Simulation summary

According to TM, In6AlP5Sb2 [R3m] has a computed HOMO-LUMO energy gap ΔE_HL of 0.000 eV.

According to PET-OMAD-S (machine-learned potential), trigonal Tl2ZrF6 (10-10) [No. 164] (10.5 Å film) has a surface formation energy of 0.11 J/m².

According to r²SCAN, monoclinic Hf3V2S10 [No. 12] has a total magnetic moment per atom of 0.14 Bohr magnetons per atom.

At the SevenNet-0 (machine-learned potential) level, triclinic YBi5Sc2O12 [No. 1] shows a v_t (polycrystal) of 2.090 km s⁻¹ and an elastic Debye temperature θ_D of 277.5 K.